- interstitial O in a bcc Mo Σ27 (1 -4 1)/(-11 -4 5) asymmetric GB with 35.4° misorientation, site ranked 55 of 87 from the most stable by a learned potential, 0.79 solute atoms per nm²: PBEsol (remark: not checked against measurements; the solute changed the boundary's structure) energy of segregation from the most favorable bulk Mo site (negative for exothermic segregation) -1.82 eV